Calculated properties

Calculations on Al1 As1 In2 P2 in P3m1 (under biaxial strain of +1.6% in the (0001) plane) with PBEsol yield a hole conductivity effective mass (directional harmonic mean) of 0.135 m_e, a ΔE vs. the undeformed cell of 5.361 meV atom⁻¹ and an average in-plane stress (σxx + σyy)/2 (tensile > 0) of 2.162 GPa.
With LDA, we obtain for Rb1 Sc1 Te2 in R-3m a hole conductivity effective mass (directional harmonic mean) of 0.250 m_e, a Hill-averaged shear modulus GH of 22.66 GPa, a Young's modulus (Voigt–Reuss–Hill average) of 57.04 GPa, a stiffness matrix element C11 of 68.13 GPa and a stiffness matrix element C12 of 20.44 GPa.
With TASK, we obtain for Ca1 Mo1 O4 in I41/a (under 16 GPa) (remark: doubtful) a hole conductivity effective mass (directional harmonic mean) of 2.216 m_e.
With rVV10, we obtain for Br4 Si1 in C2/c (under 8 GPa) a hole conductivity effective mass (directional harmonic mean) of 1.150 m_e.
Calculations on Ge1 O3 Sn1 in Cmcm with optB88-vdW (remark: doubtful: it relaxed to a cell whose proportions differ from the given one's by over 8%) yield a hole conductivity effective mass (directional harmonic mean) of 1.576 m_e.
Calculations on I6 K2 Rb1 Tl3 in C2/m with r2SCAN yield a hole conductivity effective mass (directional harmonic mean) of 1.179 m_e.
With r2SCAN+D3(BJ), we obtain for C2 Hg1 N2 Se2 in C2/m (under 0.5 GPa) a hole conductivity effective mass (directional harmonic mean) of 0.927 m_e.
With r2SCAN, we obtain for Ca1 Cu1 Lu1 S3 in Cmcm a hole conductivity effective mass (directional harmonic mean) of 0.750 m_e.